Simulation summary

| formula | case | theory | remark | ¹⁷O NMR quadrupolar coupling parameter C_Q [MHz] | asymmetry η_Q of the quadrupole coupling tensor |
|---|---|---|---|---|---|
| low-density amorphous InGaZnO4 (5.53 g/cm³) | O atom (bonded to 1 In, 1 Ga and 1 Zn; 3.19 Å from the defect) at interstitial H (charge +1; as a hydroxyl; nearest metals Zn at 2.5 Å, In at 2.6 Å, In at 2.6 Å, In at 2.7 Å and Ga at 2.9 Å) | r2SCAN meta-GGA | such values missed their lab check; a learned potential made the glass | 5.48 | 0.66 |